Simulation summary

DFT-r2SCAN gives copper germanium telluride (Cu2GeTe3) (Immm, No. 71) a theoretical density of 7.297 g/cc, an average nearest-neighbor distance ⟨d_NN⟩ of 2.771 Å, a lattice parameter along the a axis of 3.973 Å, a unit-cell edge length b of 5.622 Å, a c-axis length of 11.87 Å and a mean Cu-site bond distance (CN = 6) of 2.781 Å. In the lab, Cu2GeTe3 (phase not stated) shows a density of 5.92 g/cm³.
DFT-r2SCAN predicts that ordered AlP0.25As0.25Sb0.5 (I-42m, No. 121) has a theoretical density of 3.747 g/cc, an average nearest-neighbor distance ⟨d_NN⟩ of 2.503 Å, a lattice parameter along the a axis of 5.881 Å, a c-axis length of 23.44 Å and a mean Al-site bond distance (CN = 4) of 2.547 Å.
DFT-PBEsol predicts that EuMg5 (P6/mmm, No. 191) has a theoretical density of 2.880 g/cc, an average nearest-neighbor distance ⟨d_NN⟩ of 3.107 Å, a lattice parameter along the a axis of 6.044 Å, a c-axis length of 4.984 Å and a mean Eu-site bond distance (CN = 18) of 3.774 Å. In experiments on EuMg5 (P63/mmc), the density is 2.7 g/cm³ (X-ray density, X-ray diffraction).
DFT-r2SCAN gives LiAg2BiSe4 (I-4, No. 82) a theoretical density of 5.659 g/cc, an average nearest-neighbor distance ⟨d_NN⟩ of 2.574 Å, a lattice parameter along the a axis of 6.070 Å, a c-axis length of 11.91 Å and a mean Bi-site bond distance (CN = 4) of 2.661 Å.
DFT-PBEsol predicts that TiWCo5IrAl4 (Pmmm, No. 47) has a theoretical density of 9.178 g/cc, an average nearest-neighbor distance ⟨d_NN⟩ of 2.476 Å, a lattice parameter along the a axis of 2.875 Å, a unit-cell edge length b of 4.230 Å, a c-axis length of 12.30 Å and a mean Ir-site bond distance (CN = 14) of 2.741 Å.
DFT-PBEsol predicts that TiFe4Ir (F-43m, No. 216) (-2.4% uniaxial strain parallel to [001]) has a theoretical density of 10.89 g/cc, an average nearest-neighbor distance ⟨d_NN⟩ of 2.426 Å, a shortest Ir–neighbor distance in the first coordination shell of 2.682 Å, a maximum first-shell bond length around iridium of 2.842 Å and an average Poisson strain of 0.828 %.
DFT-r2SCAN predicts that In2Al6N5As3 (P3m1, No. 156) has a theoretical density of 4.553 g/cc, an average nearest-neighbor distance ⟨d_NN⟩ of 2.087 Å, a lattice parameter along the a axis of 3.310 Å, a c-axis length of 26.38 Å and a mean N-site bond distance (CN = 4) of 1.992 Å.
DFT-r2SCAN predicts that W2CoNiSi2 (R-3m) has a theoretical density of 10.31 g/cc, an average nearest-neighbor distance ⟨d_NN⟩ of 2.411 Å, a lattice parameter along the a axis of 3.982 Å, a c-axis length of 19.06 Å and a mean W-site bond distance (CN = 10) of 2.642 Å.